Computed values

As measured, TaSi2 (P6422) has a formation enthalpy of -27.9 kcal/mol, or -0.403 eV/atom (298 K). We ran HSE06 on C40 TaSi2 in P6422 and found that its formation energy is -0.5 eV atom⁻¹.

When Zn2Au2LaBa in P-3m1 is calculated with mBEEF, the formation energy is -0.7 eV atom⁻¹.

We ran MACE-MPA-0+D3(BJ) (machine-learned potential) on Sr3SiO in Imma and found that its formation energy is -1.5 eV atom⁻¹.

We ran HSE06 on Sc2PSe in P4/mmm (remark: doubtful: it includes the strain energy of another functional's geometry) and found that its formation energy is -1.8 eV atom⁻¹.

We ran RPA@PBEsol on TiIrCoAl in F-43m (remark: doubtful: it includes the strain energy of another functional's geometry) and found that its formation energy is -0.8 eV atom⁻¹.

When GaPtV in P-62m is calculated with MACE-MPA-0 (machine-learned potential), the formation energy is -0.4 eV atom⁻¹.

We ran r²SCAN on Pt6W3CrV2 in C2/m (remark: not the ground state; doubtful) and found that its formation energy is -0.3 eV atom⁻¹.

We ran HSE06 on Rb4HIBr2 in P2/m and found that its formation energy is -1.4 eV atom⁻¹.

When monoclinic BaBiO3 in C2/m is calculated with HSE06, the formation energy is -1.8 eV atom⁻¹.

We ran r²SCAN on FeMn2Si in F-43m (remark: not the ground state) and found that its formation energy is -0.1 eV atom⁻¹.

We ran LDA on CuAgLaSr in F-43m and found that its formation energy is -0.1 eV atom⁻¹.

When Nb2Ta3TiN6 in R32 is calculated with r²SCAN, the formation energy is -1.4 eV atom⁻¹.